| Formula | System | Functional | Remark | Stretched Cl-Si bond length in the TS geometry (bond breaking) [Å] | TS imaginary mode frequency with a frozen slab (absolute value) [cm⁻¹] | net atomic Bader charges summed over the adsorbate in the transition state [e] | Zero-point energy correction to the forward activation energy [eV] |
|---|---|---|---|---|---|---|---|
| SiCl4* → SiCl3* + Cl* on I-precovered, Si-terminated Mo3Si(110) (5.9 I/nm²) | lateral cell area: 1.35 nm² | rev-vdW-DF2 | the layer rearranges into a higher form than its reference, and a lower one may exist; DFT didn't follow the whole path | 2.19 | 99 | -0.50 | -0.02 |